Computed values

We ran DFT (r2SCAN) on O₆RhSc₃ (R3̄, no. 148) and found that its r2SCAN-calculated ε_inf is 5.07.
When Fe₇O₃₂P₈Re (Pm, no. 6) is calculated with r2SCAN+U, the mean atomic volume is 11.5 Å³/atom.
We ran hybrid DFT (HSE06) on BaCs₄I₆ (R3̄c, no. 167) and found that its calculated smallest direct band-gap energy Eg,dir is 4.92 eV and its calculated fundamental gap including spin–orbit effects is 4.58 eV.
When spinel zinc iron oxide (ion: H, by: interstitial, directions: 1) is calculated with a search for hops corrected in HSE06 (with a learned potential, which alone relaxed some or all structures), the lowest barrier to long-range interstitial H migration with the HSE06 hybrid functional is 0.434 eV.
When BiOS (I4/mmm, no. 139) is calculated with rev-vdW-DF2, the formation energy from the elements is -0.90 eV atom⁻¹.
When Ge₃Y₅ (P6₃/mcm, no. 193) is calculated with r2SCAN+rVV10, the bulk modulus B is 76 GPa.
When ordered Ba₀.₁₂₅Sr₁.₈₇₅CuO₃ (C2, no. 5) is calculated with r2SCAN+U, the shear modulus G is 59 GPa and the elastic modulus (E) is 150 GPa.
We ran the study of a defect (r2SCAN+rVV10, against HSE06's band edges) on substitutional P on the Sn site in tritin tetraoxide (Sn₃O₄) (P2₁/c, no. 14) and found that its formation energy of the defect with the Fermi level at mid-gap, under growth conditions that favour it is 1.52 eV.